Computed values

* reaction Ir(MeCp)(chd)(g) + 63/4 O2(g) → Ir(s) + 12 CO2(g) + 15/2 H2O(g), chd: 1,3-cyclohexadiene: r2SCAN+rVV10//rev-vdW-DF2 (remark: this method missed its lab check, putting depositions too far uphill) reaction energy (electronic) -65.55 eV, ΔG_rxn (200 °C, each gas at 1 bar) -66.78 eV, ΔG_rxn (300 °C, each gas at 1 bar) -67.12 eV, ΔG_rxn (400 °C, each gas at 1 bar) -67.47 eV
* net deposition reaction MoF₅ (g) + 5⁄2 HCHO (g) -> Mo (s) + 5⁄2 CO (g) + 5 HF (g): optB88-vdW//rev-vdW-DF2 (remark: this method missed its lab check, putting depositions too far uphill) reaction energy (electronic) 1.95 eV, ΔG_rxn (200 °C, each gas at 1 bar) -0.60 eV, ΔG_rxn (300 °C, each gas at 1 bar) -1.10 eV, ΔG_rxn (400 °C, each gas at 1 bar) -1.61 eV
* the reaction Ru(CH2CHCHCH2)(CO)3(g) + 2 N2H4(g) → Ru(s) + 4 HCN(g) + 3 CO(g) + 5 H2(g): r2SCAN+rVV10//rev-vdW-DF2 (remark: this method missed its lab check, putting depositions too far uphill) reaction energy (electronic) 7.92 eV, ΔG_rxn (200 °C, each gas at 1 bar) 0.45 eV, ΔG_rxn (300 °C, each gas at 1 bar) -0.80 eV, ΔG_rxn (400 °C, each gas at 1 bar) -2.05 eV
* reaction Rh(CH2CHCHCH2)Cp(g) + 1/4 CH3CH2OH(g) → Rh(s) + CpH(g) + CH2CHCHCH2(g) + 1/4 CH2CO(g): r2SCAN+rVV10//rev-vdW-DF2 (remark: this method missed its lab check, putting depositions too far uphill) reaction energy (electronic) 0.60 eV, ΔG_rxn (200 °C, each gas at 1 bar) -0.36 eV, ΔG_rxn (300 °C, each gas at 1 bar) -0.54 eV, ΔG_rxn (400 °C, each gas at 1 bar) -0.72 eV